We ran GGA-PBEsol on Hf2TiTe3H6 (Cm) and found that its near-Fermi-level density of states (DOS, window half-width ≈ 0.4 eV) is 0.208 states/eV per atom, its highest phonon frequency at q = 0 for the cell used in the calculation is 1324 cm-1 and its energy of mixing ΔE$_{mix}$ (reference states: HfTeH$_{2}$ and TiTeH$_{2}$, both in space group R3m) is 9.612 meV atom⁻¹.
When Sr$_{2}$CdSi (Amm2) is calculated with PET-OMAD-S (machine-learned potential) (remark: without LO-TO splitting), the highest optical phonon frequency at Γ is 231 cm-1.
When Ca$_{2}$Mg$_{3}$Pd (R$\bar{3}$m) is calculated with SevenNet-l3i5 (machine-learned potential), the volume is 25 Å³ per atom.
When MnGa$_{4}$ (Im$\bar{3}$m) (at 8 GPa) is calculated with HSE, the volume is 17 Å³ per atom.
We ran GGA-PBEsol on Na$_{3}$BrI$_{2}$ (I4/mmm) and found that its static dielectric constant κ is 8.
When MoCu3 (P4/mmm) (on the lattice of TaCu3) is calculated with DFT-LDA, the near-Fermi-level density of states (DOS, window half-width ≈ 0.2 eV) is 0.616 states/eV per atom and the mean Fermi speed is 4.702 10⁵ m/s.
We ran SG4 on AlB$_{2}$ (P6/mmm) (+2.4% uniaxial strain along [11-20]) and found that its volume is 9 Å³ per atom.
When Hg3Ga3Te2SeI3 (P31m) is calculated with DFT-LDA, the K$_{0}$ is 24 GPa.
We ran GGA-PBEsol on Ti$_{2}$AgAl$_{3}$ (Cmmm) and found that its lowest q = 0 optical phonon frequency ν$_{opt}$ (minus sign if imaginary) is 117.0 cm-1.
When BaMg$_{2}$AsBi (P3m1) is calculated with AM05, the volume is 30 Å³ per atom.
We ran r²SCAN on YCoZnAl$_{2}$ (I4mm) and found that its theoretical bandgap is 0.0 eV.
When Ac4N2Te3 (C2/m) is calculated with r2SCANh, the theoretical bandgap is 1.6 eV.